r2SCAN + spin-orbit coupling run on Pd4RhFe3 [Pmma] finished: Rh orbital magnetic moment (spin quantization axis along c) = 0.069 μB, Rh orbital moment for magnetization along the a axis = 0.074 μB
DFT-r2SCAN run on LaIrGa2 [P21/m] finished: Ir quadrupolar coupling magnitude = 432 MHz, highest nuclear quadrupole resonance frequency of iridium = 228 MHz
DFT-r2SCAN run on MnSiN2 [Pna2_1], neutral V_{Si} defect, Si-rich growth conditions (remark: ends as Mn on Si's site, 4.2 Å from a vacancy of Mn) finished: energy of formation = 6.52 eV
DFT-r2SCAN run on Ga2AuCs [Cmcm] finished: Au quadrupolar coupling magnitude = 315 MHz, highest nuclear quadrupole resonance frequency of gold = 158 MHz